Computed values

When solid Ta(C2H6NO)(NMe2)4 (C2H6NO has SMILES CN(C)[O-]) (molecular crystal, space group Pca21, 8 formula units per primitive cell) is calculated with rev-vdW-DF2, the mean r(Ta–O) is 2.023 Å, the mean r(Ta–N) is 2.097 Å, the nearest O–H distance between neighboring molecules is 2.25 Å, the nearest C–H distance between neighboring molecules is 2.67 Å, the shortest intermolecular H···H distance is 2.17 Å and the nearest Ta–C distance between neighboring molecules is 4.29 Å.